Computed values

- RuRh (C2), (100) surface, 12.6 Å thick film: GGA-PBEsol surface energy 3.2 J/m²